Calculated properties

compound, space group, system, theory, magnetic moment of Rh at the transition state [μ_B], relaxation volume ΔV_rel at the transition state [Å³], shortest Rh–C separation in the transition-state geometry [Å], shortest Rh–Ta separation in the transition-state geometry [Å]
Ta2C, "P-3m1, No. 164", "rhodium diffusion by exchange with a vacancy, on Ta's site, paired with a vacancy of Ta", r²SCAN, 0, -6.0, 2.21, 2.70